DFT results

When HfU2 in P6/mmm, no. 191 is calculated with PBEsol, the lowest optical phonon at the zone centre (negative if imaginary) is 100.1 cm⁻¹.

We ran PBEsol on GeCO4 in I-4, no. 82 and found that its elastic constant C13 is 53.45 GPa, its elastic constant C33 is 101.3 GPa, its elastic constant C44 is 48.79 GPa, its Poisson's ratio (Hill average) is 0.239, its longitudinal speed of sound in a polycrystal is 5.476 km/s and its transverse speed of sound in a polycrystal is 3.205 km/s.

When Ni2PdRhGe2 in P4mm, no. 99 (+0.75% uniaxial strain along [100]) is calculated with r²SCAN, the volume is 13 Å³/atom.

When Cu2GaAlO4 in P-3m1 is calculated with SevenNet-l3i5 (machine-learned potential), the energy of formation is -1.7 eV/atom.